Simulation summary

r²SCAN ΔSCF on r²SCAN+rVV10 geometries gives a surface O atom (bonded to 2 Ga, and to Al of the adsorbate; 0.4 Å above the adsorbate-free surface's top heavy atom) beside reacted AlCl3 (split into AlCl2 (on Ga and O) and Cl (on Ga)) on bare (010) face of beta-Ga<sub>2</sub>O<sub>3</sub> (θ = 0.73 nm⁻²) (remark: its lab check passed, but had no case like this; the surface is metastable, as it has a lower form; other products may be lower) an O 1s binding energy (referenced to the vacuum level of the adsorbate-free surface, calibrated to one measured line) of 537.90 eV, an O 1s binding energy shift relative to the substrate peak of 1.56 eV, an initial-state part of BE(O 1s) − BE(substrate O 1s) of 1.42 eV and a relaxation contribution to the O 1s chemical shift with respect to the substrate peak of 0.14 eV.